* Y<sub>2</sub>Pt<sub>3</sub>Si (space group P2<sub>1</sub>/m): r²SCAN ρ<sub>calc</sub> 11.39 g/cm³, energy relative to the most stable decomposition products 50 meV per atom, cohesive energy (E<sub>coh</sub>) 6.24 eV/atom, electronic DOS g(E<sub>F</sub>) 0.40 per eV per atom
* Co<sub>2</sub>AlB (space group Fm-3m): r²SCAN cell volume per atom 9.3 Å³ per atom
* Ruddlesden–Popper K<sub>2</sub>SrTa<sub>2</sub>O<sub>7</sub>: PBE ρ<sub>calc</sub> 5.99 g/cm³, energy relative to the most stable decomposition products -53 meV per atom, cohesive energy (E<sub>coh</sub>) 6.20 eV/atom
* Ba2LuRuO6 (space group Fm-3m): HSE06 net magnetization 0.00 μB/atom
* RaVN2F4 (space group I-4m2): r²SCAN+U net magnetization 0.00 μB/atom
* Be<sub>10</sub>Al<sub>2</sub>C<sub>5</sub>N<sub>2</sub> (space group R3m): r²SCAN ρ<sub>calc</sub> 2.70 g/cm³, energy relative to the most stable decomposition products 27 meV per atom, cohesive energy (E<sub>coh</sub>) 5.43 eV/atom, electronic DOS g(E<sub>F</sub>) 0.02 per eV per atom
* Li<sub>4</sub>Mg<sub>3</sub>O<sub>5</sub> (space group R-3m): r²SCAN net magnetization 0.00 μB/atom
* GdAlF<sub>6</sub> (space group Fm-3m): PBE calculated min. direct gap 4.75 eV
* NaAsS<sub>2</sub> (space group P2<sub>1</sub>/c): r²SCAN E<sub>f</sub> -0.72 eV/atom
* CrNbF<sub>6</sub> (space group P-1): r²SCAN+U net magnetization 0.62 μB/atom
* Ni8Zn5Sn3 (space group Pm-3m): r²SCAN shear modulus μ 37 GPa, Young's modulus E 103 GPa
* ordered MnTe<sub>0.75</sub>S<sub>0.25</sub> (space group R3m): PBE maximum local magnetic moment 3.89 μB, μ_0M_s 0.52 T, lowest energy among non-FM spin configurations, referenced to FM -449 meV per magnetic atom
* Ba2Rh2Ir2B (space group Imm2): r²SCAN bulk elastic modulus 113 GPa
* Rb<sub>2</sub>LiMoCl<sub>6</sub> (space group Fm-3m): r²SCAN+U+rVV10 net magnetization 0.00 μB/atom
* HgCrF<sub>5</sub> (space group C2/c): r²SCAN+U E<sub>f</sub> -2.40 eV/atom
* Ru<sub>2</sub>TiSb(100) (space group I4/mmm): r²SCAN+rVV10 specific surface energy 1.45 J/m2
* EuOs2 (space group Fd-3m): r²SCAN ρ<sub>calc</sub> 15.97 g/cm³, energy relative to the most stable decomposition products 54 meV per atom, cohesive energy (E<sub>coh</sub>) 6.09 eV/atom, electronic DOS g(E<sub>F</sub>) 0.63 per eV per atom
* SiPS<sub>2</sub> (space group P2/m): r²SCAN+rVV10 cell volume per atom 23.2 Å³ per atom
* RbLu2ScO5 (space group C2/m): r²SCAN+rVV10 net magnetization 0.00 μB/atom
* CsBaI<sub>3</sub> (space group R-3): PBE cell volume per atom 61.4 Å³ per atom
* Li2MgSiO4 (space group P2/c): r²SCAN ρ<sub>calc</sub> 3.32 g/cm³, energy relative to the most stable decomposition products 114 meV per atom, cohesive energy (E<sub>coh</sub>) 5.32 eV/atom
* WRh<sub>3</sub> (space group P6<sub>3</sub>/mmc): PBE bulk elastic modulus 287 GPa
* Na2Bi2Al3F17 (space group C2/m): r²SCAN+rVV10 net magnetization 0.00 μB/atom
* BaMnO<sub>2</sub> (space group R-3m): r²SCAN+U maximum local magnetic moment 4.38 μB, μ_0M_s 0.00 T, lowest energy among non-FM spin configurations, referenced to FM -0.7 meV per magnetic atom
* La3O4Br (space group Cmcm): r²SCAN+rVV10 ρ<sub>calc</sub> 5.65 g/cm³, energy relative to the most stable decomposition products 11 meV per atom, cohesive energy (E<sub>coh</sub>) 6.77 eV/atom
* BiCdO2I (space group Amm2): an optimally tuned hybrid (PBE-based, with a spin-orbit correction) excess of the minimum direct energy gap over E<sub>g</sub> as predicted by the optimally tuned hybrid 0.13 eV
* Fe2RhPt4Cu (space group P4mm): r²SCAN maximum local magnetic moment 3.31 μB, μ_0M_s 0.92 T, absolute DOS spin polarization at E<sub>F</sub> 32 %, lowest energy among non-FM spin configurations, referenced to FM 8 meV per magnetic atom
* ReMn<sub>2</sub> (space group Fd-3m): PBE ρ<sub>calc</sub> 13.70 g/cm³, energy relative to the most stable decomposition products -58 meV per atom, cohesive energy (E<sub>coh</sub>) 5.30 eV/atom, electronic DOS g(E<sub>F</sub>) 0.77 per eV per atom
* K<sub>2</sub>NiO<sub>2</sub> (space group I4/mmm): r²SCAN ρ<sub>calc</sub> 2.86 g/cm³, energy relative to the most stable decomposition products -30 meV per atom, cohesive energy (E<sub>coh</sub>) 3.74 eV/atom
* NaCo3H6 (space group C2/m): r²SCAN (remark: the magnetic order is undecided) maximum local magnetic moment 1.22 μB, μ_0M_s 0.51 T, absolute DOS spin polarization at E<sub>F</sub> 100 %, lowest energy among non-FM spin configurations, referenced to FM 1 meV per magnetic atom
* BaY<sub>2</sub>F<sub>8</sub> (BYF) (space group C2/m): r²SCAN ρ<sub>calc</sub> 5.04 g/cm³, energy relative to the most stable decomposition products -6 meV per atom, cohesive energy (E<sub>coh</sub>) 6.01 eV/atom; vs expt.: density = 5 g/cm³
* PbHfO<sub>3</sub> (lead hafnate) (space group Pna2<sub>1</sub>): PBE net magnetization 0.00 μB/atom